Cs₄(CN)I₃ in No. 8, ion: I, by: vacancy, directions: 1 by a learned potential (on structures that it relaxed and DFT didn't) → MLIP migration energy for vacancy-mediated I diffusion along the most favorable pathway 0.16 eV
CsSrI₃ (cesium strontium iodide) in No. 63, ion: I, by: vacancy, directions: 1 by a learned potential (on structures that it relaxed and DFT didn't) → MLIP migration energy for vacancy-mediated I diffusion along the most favorable pathway 0.43 eV